Simulation summary

crystal	case	method	remark	quadrupole coupling C_Q of ¹⁷O [MHz]
amorphous In-Ga-Zn oxide (In:Ga:Zn = 3:2:1)	O atom (bonded to 2 In, 1 Ga and 1 Zn; 3.97 Å from the defect) at interstitial H (charge -1; as a hydroxyl; nearest metals Ga at 2.5 Å, Ga at 2.6 Å, Ga at 2.6 Å, In at 2.8 Å and In at 2.8 Å)	LAK on r2SCAN geometries	such values missed their lab check; a learned potential made the glass; it may ionize in a larger cell; metals trap two of the electrons, and in HSE06 such forms are almost never as stable as charge +1; includes a lasting rearrangement of the glass; the sign means little, as η is near 1	2.45
amorphous indium-zinc oxide (1:1 In:Zn)	O atom (bonded to 3 In and 1 Zn; 2.87 Å from the defect) at an O vacancy holding one H (charge -1; as H on metal; the missing O was bonded to 3 In; nearest metals In at 2.1 Å, In at 2.2 Å, In at 2.3 Å, Zn at 3.1 Å and Zn at 3.2 Å)	LAK on r2SCAN geometries	such values missed their lab check; a learned potential made the glass; it may ionize in a larger cell; metals trap two of the electrons, and in HSE06 such forms are almost never as stable as charge +1; the sign means little, as η is near 1	2.01
amorphous gallium-zinc oxide (2:1 Ga:Zn)	O atom (bonded to 1 Ga and 3 Zn at 1.87 to 2.10 Å), quenched structure 3, no defects	LAK on r2SCAN geometries	such values missed their lab check; a learned potential made the glass	-3.54
amorphous gallium-zinc oxide (5:1 Ga:Zn)	O atom (bonded to 3 Ga at 1.80 to 2.01 Å) (the lower in coupling of 2 such), quenched structure 6, no defects	r2SCAN with semicore states	such values missed their lab check; a learned potential made the glass	4.25
amorphous indium-zinc oxide (5:1 In:Zn)	O atom (bonded to 3 In; 2.98 Å from the defect) at an O vacancy with one H 3.7 Å away (charge -1; as H on metal; the missing O was bonded to 3 In; the metals nearest to the vacant site are In at 1.9 Å, In at 2.0 Å, In at 2.4 Å, In at 2.7 Å and Zn at 4.0 Å)	LAK on r2SCAN geometries	such values missed their lab check; a learned potential made the glass; the structure isn't a minimum in HSE06; it may ionize in a larger cell; metals trap two of the electrons, and in HSE06 such forms are almost never as stable as charge +1; the sign means little, as η is near 1	-3.93
amorphous indium-gallium oxide (2:1 In:Ga)	O atom (bonded to 4 In; 2.80 Å from the defect) at interstitial H (charge +1; as a hydroxyl; nearest metals In at 2.5 Å, In at 2.6 Å, In at 2.7 Å, In at 2.7 Å and Ga at 3.2 Å)	HSE06 on r2SCAN geometries	such values missed their lab check; a learned potential made the glass	2.00
amorphous Ga2O3	O atom (bonded to 3 Ga; 3.75 Å from the defect) at an O vacancy (charge 0; the missing O was bonded to 3 Ga; nearest metals Ga at 1.4 Å, Ga at 1.5 Å, Ga at 2.3 Å, Ga at 3.3 Å and Ga at 3.3 Å)	LAK on r2SCAN geometries	such values missed their lab check; a learned potential made the glass	4.02
amorphous In-Ga-Zn-O (In:Ga:Zn = 2:1:3)	O atom (bonded to 3 In and 1 Zn at 1.99 to 2.29 Å), quenched structure 4, no defects	r2SCAN with semicore states	such values missed their lab check; a learned potential made the glass	2.52